| Crystal | Case | Functional | Remark | Result |
|---|---|---|---|---|
| Ge(100)-(2×1):H,OH (one of each per dimer, OH at the same end of every dimer in a row) | band of the Ge-H stretch of GeH bonded to three Ge (one mode per cell) at the reacting site before the step O-H* + MoO2Cl2 → O-MoO2Cl* + HCl, cell area 1.3 nm² | PBEsol | not checked against measurements | infrared intensity (per cell, field normal to the surface) 16 km/mol |
| amorphous InGaZnO4 quenched at 270 K/ps | In atom (bonded to 5 O; 3.99 Å from the defect) at interstitial H (charge -1; as H on metal; nearest metals Ga at 1.6 Å, Zn at 2.3 Å, Zn at 2.5 Å, In at 3.1 Å and Ga at 3.1 Å) | r2SCAN | not checked against measurements; a learned potential made the glass; usually not the lowest form at this charge; without the cell's charged background, about 0.2 eV higher per unit of positive charge; with the core hole its sign may differ | initial-state In 1s binding-energy shift (relative to its element's mean in the defect-free film) 0.41 eV; initial-state In 1s binding-energy shift (relative to the same atom without the defect) 0.00 eV |
| NH2 adsorbed on a freestanding MoS2 monolayer with one S vacancy per 16 top-layer S sites | coverage 0.72 × 10¹⁴ cm⁻², molecular state | HSE06-D3//r2SCAN+rVV10 | not checked against measurements | adsorption energy (negative if bound) -3.49 eV |
| amorphous Zr2Al2O7 | reaction Al-O + HF → Al-F + H-O of one molecule with one Al-O bond, at one 2 Å bond picked as typical, with the attacked Al bonded to 6 O, and the leaving O to 2 Al and 1 Zr at angles of 98° and 126° to the bond, in the product | r2SCAN+rVV10 | a learned potential made the glass; other bonds change too; the molecule falls apart with no barrier | distance from the attacked Al to the leaving O 2.50 Å; distance from the attacked Al to the molecule's F 1.81 Å; distance from the molecule's F to the transferred H 3.24 Å; distance from the leaving O to the transferred H 0.98 Å |